{"compound": "silanol-terminated SiO2(101) in the α-cristobalite structure, αOH = 4.9 OH/nm² (single silanols only)", "system": "reaction O-Ni(C5H5)* + HCOOH → O-Ni(O2CH)* + CpH (co-reactant's ligand exchange; following O-H* + NiCp2 → O-Ni(C5H5)* + CpH; the grafted Ni is bonded to one O of the surface), 1.63 nm² simulation cell", "method": "transition-state theory on ωB97M-V//r2SCAN+rVV10", "remark": "r2SCAN+rVV10 missed its lab check on barriers; a barrierless path may exist; a higher saddle may lie on the way; a spin crossing wasn't calculated; the products lie above the transition state", "log10 r (r in s⁻¹ per free site), from the gas phase at 1 Torr and 100 °C": -6.4, "log10 r (r in s⁻¹ per free site), from the gas phase at 1 Torr and 200 °C": -5.1, "log10 r (r in s⁻¹ per free site), from the gas phase at 1 Torr and 300 °C": -4.2, "log10 r (r in s⁻¹ per free site), from the gas phase at 1 Torr and 400 °C": -3.5, "log10 of the rate constant in s⁻¹ from the adsorbed state at 100 °C": -5.8, "log10 of the rate constant in s⁻¹ from the adsorbed state at 200 °C": -2.0}
{"compound": "α-Ge", "system": "vacancy complexed with interstitial O, net magnetization 1 μB (q = -1), 0 μB (q = -2)", "method": "DD-r2SCAN", "remark": "such values missed their lab check", "free-to-bound emission linewidth at 0 K (hole capture in charge state -2) [eV]": 0.09}
{"compound": "Na atom dissolved interstitially in amorphous Ru46W28N26", "system": "relaxation started from the biggest holes in the network, averaged over sites", "method": "r²SCAN", "remark": "this method missed its lab check; a learned potential made the glass; the glass settled further at some sites; other atoms move most in some hops; single hops understate the barrier to diffusion", "lowest barrier for a single hop [eV]": 1.56, "E_sol at the saddle point of the easiest hop, referenced to bulk Na [eV]": 2.02}
{"compound": "AlSb:Mg (F-43m, N_Mg = 5.4×10²⁰ cm⁻³, 3.12% of Al sites)", "system": "ordered neutral dopants, r2SCAN+rVV10 lattice parameters of the pristine host, spin-orbit coupling neglected", "method": "HSE06 on r2SCAN geometries", "remark": "this method missed its lab check", "hole optical mass from rigid-band filling of the pure host to the same carrier concentration [m₀]": 0.413, "unscreened Drude plasma frequency of the pure host with equivalent rigid-band hole doping [eV]": 1.34}
{"compound": "amorphous phase of In-Ga-Zn-O with 1:4:1 cation stoichiometry", "system": "Ga atom (bonded to 5 O; 3.53 Å from the defect) at interstitial H (charge +1; as a hydroxyl; nearest metals Ga at 2.4 Å, Zn at 2.5 Å, In at 2.6 Å, In at 2.8 Å and Zn at 3.4 Å)", "method": "HSE06 on r2SCAN geometries", "remark": "such values missed their lab check; a learned potential made the glass", "⁷¹Ga NMR quadrupolar coupling parameter C_Q [MHz]": 8.9}
{"compound": "the reaction Rh(CH2CHCH2)3* → Rh(CH2CHCH2)2(CH2CHCH)* + H* on Rh(211) precovered with 7.9 O per nm²", "system": "1.78 nm² cell", "method": "optB88-vdW//rev-vdW-DF2", "remark": "the same calculation in rev-vdW-DF2 missed its lab check on clean surfaces' barriers", "activation barrier relative to the adsorbed reactant [eV]": 0.49, "transition-state level on the energy profile, with the gas-phase reactant as zero [eV]": -1.49}
{"compound": "β-Ga2O3", "space_group": "C2/m", "system": "Be on Ga's site next to C on O's site, charge +1, on the O site with 3 Ga at 1.84 to 1.94 Å and the Ga site with 4 O at 1.84 to 1.87 Å, atom: O with 1 C at 1.28 Å and 1 Ga at 1.97 Å, 1.3 Å from the defect", "method": "HSE06 ΔSCF on r2SCAN geometries", "remark": "such values missed their lab check", "ΔEB(O 1s) relative to the same site in the perfect lattice [eV]": 2.23, "O 1s BE shift referenced to the mean over O sites in the pristine host [eV]": 2.00}
{"compound": "product complex (PC) for the ligand exchange TaF5(g) + SiCl(CH3)3(g) → TaClF4(g) + SiF(CH3)3(g)", "system": "S = 0", "method": "ωB97X-D3(BJ)", "entropy relative to the separated reactants at 298 K and 1 bar [J/(mol K)]": -151.2, "Hirshfeld charge of the first reactant fragment [e]": -0.13}
{"compound": "amorphous phase of In-Ga-Zn-O with 1:2:1 cation stoichiometry", "system": "O atom (bonded to 2 Ga and 1 Zn at 1.85 to 2.07 Å), melt-quench model no. 6, without defects", "method": "r2SCAN with semicore states", "remark": "such values missed their lab check; a learned potential made the glass", "nuclear quadrupole coupling constant C_Q of ¹⁷O [MHz]": 4.57}
{"compound": "GeO2 with an amorphous structure", "system": "reaction Ge-O + NH3 → Ge-NH2 + H-O of one molecule with one Ge-O bond, pre-reaction complex at one 1.75 Å bond chosen for a low-energy transition state, attacked Ge bonded to 4 O, leaving O bonded to 2 Ge, Ge–O–Ge angle 160°", "method": "r2SCAN+rVV10", "remark": "a learned potential made the glass", "net atomic charge on the attacked Ge (Bader) [e]": 2.50, "Bader charge on the leaving O atom [e]": -1.31, "net atomic charge of the molecule's N from Bader analysis [e]": -1.27, "partial charge (Bader) on the transferred H [e]": 0.49}
{"compound": "V_O defect in amorphous In-Ga-Zn oxide, In/Ga/Zn = 4/1/1", "method": "DD-PBE0", "remark": "a learned potential made the glass; not checked against measurements; some of its traps are shallow in r2SCAN, and may ionise in a larger cell; leaves out sites that trap nothing; at some sites another trap is over 1 eV lower", "std. dev. of ε(+2/0) across sites, each charge state taken after any hop to lower energy [eV]": 0.27}
{"compound": "TiSi2(C54)(001), rearranged from the bare surface, at 23.0 adsorbed F per nm²", "system": "removal of one surface atom as Ti(g), in-plane supercell area: 1.57 nm2", "method": "r2SCAN+rVV10", "remark": "not checked against measurements; a rebuilt layer, which a real surface needn't reach; an upper bound; r2SCAN+rVV10's magnetism here may be an artefact", "E_rem, lowest value among the sites found, any ligands sourced from the surface [eV]": 6.88}
{"compound": "Mo(N(CH3)2)4(g) + 4 Si2Cl6(g) → MoSi2(s) + 6 SiCl4↑ + 4 CH3NCH2↑ + 2 H2↑", "method": "CCSD(T) with measured sublimation enthalpies and rev-vdW-DF2's formation energy of the solid", "reaction enthalpy at 298 K [eV]": -0.44}
{"compound": "substrate-free Hf0.5Zr0.5O2 film 5 cation layers thick, cut parallel to the (100) plane of the antipolar Pbca crystal", "system": "indices in the a, b, c = 10.0, 5.2, 5.1 Å setting, Hf/Zr alternating plane by plane, adsorbate-free", "method": "LDA on r2SCAN+rVV10 geometries", "remark": "not checked against measurements; it may have no barrier to the lower form; only metastable", "surface energy σ (mean of both faces) [J m-2]": 2.18, "ΔE_tot w.r.t. the bulk P21/c phase [meV per cation]": 749.7, "vacuum-level difference ΔE_vac between the two sides (absolute value) [eV]": 0.30}
{"compound": "solid In(C4H10NO)(tBu)2 (C4H10NO has SMILES CNCCC[O-])", "system": "molecular crystal, space group Pbcn, 8 formula units per primitive cell, hypothetical packing copied from the Ga analogue", "method": "PBE0-D4//rev-vdW-DF2", "remark": "the same calculation in rev-vdW-DF2 missed its lab check on differences between like compounds", "sublimation energy at 0 K without ZPE [kJ/mol]": 114.4, "enthalpy of sublimation at 298 K, estimated as the static sublimation energy minus 2RT [kJ/mol]": 109.5, "D4 contribution to ΔE_sub (static) [kJ/mol]": 92.4}
{"compound": "reaction NiCl2(g) + 1/2 N2H4(g) → Ni(s) + 1/2 N2(g) + 2 HCl(g)", "method": "optB88-vdW//rev-vdW-DF2", "remark": "this method missed its lab check, putting depositions too far uphill", "electronic energy of reaction [eV]": -1.44, "reaction free energy at 200 °C with each gas at 1 bar [eV]": -2.13, "reaction free energy at 300 °C with each gas at 1 bar [eV]": -2.23, "reaction free energy at 400 °C with each gas at 1 bar [eV]": -2.33}
{"compound": "cubic Y2O3", "space_group": "Ia-3", "system": "Si at the Y position complexed with an Y-site vacancy, charge -1, spin 1/2, on the Y site with 6 O at a mean 2.28 Å and the Y site with 6 O at a mean 2.28 Å, about C1 symmetry, nucleus: Y with 6 O at 2.20 to 2.55 Å, 2.21 Å from the atom with the most spin", "method": "r2SCAN on HSE06 geometries", "remark": "this charge is never the stable one; the isotropic part lacks core polarization", "isotropic hyperfine constant a of yttrium-89 [MHz]": 8.53, "anisotropic ⁸⁹Y hyperfine parameter b (A∥ = a + 2b) [MHz]": -0.27}
{"compound": "monoclinic ZrO2", "system": "Cl at the O position complexed with La at the Zr position, most stable configuration of each charge state", "method": "r²SCAN", "remark": "not checked against measurements", "minimum principal component of the elastic dipole tensor for q = 0 (positive = expansive) [eV]": 9.0, "intermediate principal elastic dipole component, charge 0 (sign convention: positive = expansive) [eV]": 22.7, "elastic dipole tensor, max. principal value (q = 0, > 0 for expansion) [eV]": 37.7}
{"compound": "amorphous In-Zn oxide (In:Zn = 1:5)", "system": "Zn atom (bonded to 3 O and 1 H; to 4 O without the defect; 1.60 Å from the defect) at an O vacancy holding one H (charge -1; as H on metal; the missing O was bonded to 1 In and 3 Zn; nearest metals Zn at 1.6 Å, Zn at 1.9 Å, In at 2.1 Å, Zn at 2.5 Å and Zn at 3.1 Å)", "method": "r²SCAN", "remark": "not checked against measurements; a learned potential made the glass; it may ionize in a larger cell; metals trap two of the electrons, and in HSE06 such forms are almost never as stable as charge +1; without the cell's charged background, about 0.2 eV higher per unit of positive charge; with the core hole its sign may differ", "initial-state contribution to the Zn 1s binding energy shift from the average over Zn atoms in the defect-free film [eV]": 0.61, "Zn 1s binding energy shift in the initial-state approximation, relative to the same atom without the defect [eV]": 0.58}
{"compound": "H-Si(110) surface with each top Si atom singly terminated", "system": "etch step (*Si)(*SiH)2Si• + Cl2(g) → (*Si)(*SiH)2SiCl + Cl(g) (the dangling bond taking Cl from Cl2), lateral cell size: 1.25 nm²", "method": "rev-vdW-DF2//r2SCAN+rVV10", "remark": "not checked against measurements; other bonds change too; without the halogen atom's spin-orbit coupling", "ΔE (separated reactants → separated products) [eV]": -1.43, "reaction energy from separated reactants to adsorbed products [eV]": -3.18}
{"compound": "clean (100)-oriented MgO surface", "system": "surface Mg atom (bonded to 5 O, and to N of the adsorbate; 0.1 Å above the adsorbate-free surface's top heavy atom; one of 3 alike) beside intact adsorbed Hf(NEtMe)4, surface concentration Γ = 0.71 nm⁻²", "method": "r2SCAN on r2SCAN+rVV10 geometries", "Q_Bader of Mg (ground state) [e]": 1.68, "Bader charge of Mg with the core hole (hole charge included) [e]": 2.25, "range of initial-state Mg 2p3/2 core-level shifts among like atoms (max − min) [eV]": 0.10}
{"compound": "wurtzite GaN", "space_group": "P63mc", "system": "Ca on Ga's site next to Ca on Ga's site, charge -1, spin 1/2, about Cs symmetry, nucleus: Ga with 4 N at 1.94 to 1.96 Å, 3.36 Å from the atom with the most spin", "method": "DD-PBE0 on HSE06 geometries", "remark": "the isotropic part lacks core polarization", "⁶⁹Ga isotropic hyperfine coupling [MHz]": -9.70, "⁶⁹Ga anisotropic hyperfine parameter b (A∥ = a + 2b) [MHz]": 0.46}
{"compound": "the gas-phase reaction TaCpCl4 → TaCpCl3 + Cl", "method": "PBE0-D3(BJ)", "reaction entropy at 298 K and 1 bar [J/(mol K)]": 142}
{"compound": "zircon (ZrSiO4)", "system": "Al at the Si position complexed with Al at the Si position, charge -1, spin 1/2, about Cs symmetry, nucleus: O with 1 Al at 1.73 Å and 2 Zr at 2.05 to 2.20 Å, 2.78 Å from the atom with the most spin, mean of 2 alike", "method": "r2SCAN on HSE06 geometries", "remark": "this charge is never the stable one", "spin density integrated over the atom's Voronoi cell [electrons]": 0.061}
{"compound": "an intermediate of the gas-phase ligand exchange Ni(Me-amd)2 + BH3 → NiH(Me-amd) + BH2N(C(CH3)(NCH3))(CH3)", "system": "singlet, with both the old and the new bonds; Me-amd: N,N'-dimethylacetamidinate", "method": "r2SCAN-D4//ωB97X-D3(BJ)", "remark": "not checked against measurements; spin-contaminated", "enthalpy at 298 K with respect to the infinitely separated reactants [kJ/mol]": -234.8}
{"compound": "PtAl2", "space_group": "Fm-3m", "system": "fluorite-type structure, in shear on (111) along [11-2], other stresses relaxed", "method": "r²SCAN", "ε⊥ (normal to the slip plane) at shear strain γ = 1.4% [%]": 0.0, "ε⊥ (normal to the slip plane) at shear strain γ = 3.5% [%]": -0.1, "ε⊥ (normal to the slip plane) at shear strain γ = 7% [%]": -0.5, "ε⊥ (normal to the slip plane) at shear strain γ = 10.5% [%]": -1.0, "ε⊥ (normal to the slip plane) at shear strain γ = 14% [%]": -2.1}
{"compound": "α-Al2O3", "space_group": "R-3c", "system": "interstitial Mo, net spin 1 μB at charge +5 and 2 μB at charge +4", "method": "HSE", "remark": "the same atoms are lower as another defect; an unsure charge correction; such barriers missed their lab check, and real ones can be far lower", "classical hole capture barrier at charge +4 from the configuration coordinate diagram [eV]": 0.07, "Marcus barrier for hole capture in charge state +4 [eV]": 0.08}
{"compound": "the reaction AlCl3* → AlCl2* + Cl* on Al-terminated θ-CuAl2(001) precovered with 2.2 acac per nm²", "system": "1.83 nm² cell, acac: acetylacetonate", "method": "harmonic transition-state theory on optB88-vdW//rev-vdW-DF2", "remark": "the same calculation in rev-vdW-DF2 missed its lab check on clean surfaces' barriers; the surface itself rearranges; the layer rearranges into a lower form than its reference; the saddle has no imaginary mode on a rigid slab; counts from the reactant's rearranged layer; the top may be too high, as its layer is in a higher form than the reactant's; may be too fast, as any rise to the separated fragments isn't counted", "log10 of the forward rate constant in s⁻¹ at 200 °C": 7.3, "log10 of the forward rate constant in s⁻¹ at 300 °C": 8.1, "log10 of the forward rate constant in s⁻¹ at 400 °C": 8.7}
{"compound": "gaseous Cu3(C9H24N3Si2)2(hmds) (C9H24N3Si2 has SMILES CN(C)C(=N[Si](C)(C)C)[N-][Si](C)(C)C)", "system": "from the crystalline phase in C2/c with Z_prim = 2", "method": "rev-vdW-DF2", "permanent dipole moment [D]": 2.33, "minimum harmonic wave number [1/cm]": 25, "mean Cu–N bond distance [Å]": 1.888, "mean d(Cu···Cu), bridged [Å]": 2.692}
{"compound": "a-InZnO (In:Zn = 1:3)", "system": "Zn atom (bonded to 4 O at 1.95 to 2.04 Å), melt-quench model no. 5, without defects", "method": "r2SCAN with semicore states", "remark": "such values missed their lab check; a learned potential made the glass", "zinc-67 quadrupolar coupling C_Q [MHz]": 17.4}
{"compound": "bixbyite In2O3", "space_group": "Ia-3", "system": "C at the O position complexed with interstitial H, charge 0, spin 1/2, about C1 symmetry, nucleus: O with 4 In at 2.18 to 2.25 Å and 1 H at 2.19 Å, 2.83 Å from the atom with the most spin", "method": "HSE", "remark": "this charge is never the stable one", "PAW-sphere p spin population of the atom [electrons]": 0.028}
{"compound": "amorphous phase of In-Ga-Zn-O with 10:1:1 cation stoichiometry", "system": "11 non-hydroxyl O atoms (those within 4 Å of the defect) at interstitial H (charge -1; as a hydroxyl; nearest metals Ga at 2.4 Å, In at 2.6 Å, In at 2.7 Å, In at 2.7 Å and In at 3.2 Å)", "method": "r²SCAN", "remark": "not checked against measurements; a learned potential made the glass; metals trap two of the electrons, and in HSE06 such forms are almost never as stable as charge +1; includes a lasting rearrangement of the glass; without the cell's charged background, about 0.2 eV higher per unit of positive charge", "average defect-induced change in the initial-state O 1s binding energy of the same atoms [eV]": 0.14}